DFT results

1. tetragonal Y3Pt2Ni(110) in #123, film 12.1 angstroms in thickness: hybrid DFT (HSE06) density of states within about 0.2 eV of the Fermi energy 0.477 states/eV per atom
2. monoclinic Sr2Sc2O5(001) in #12, film 11.1 angstroms in thickness: hybrid DFT (HSE06) electron affinity (EA) 1.6 eV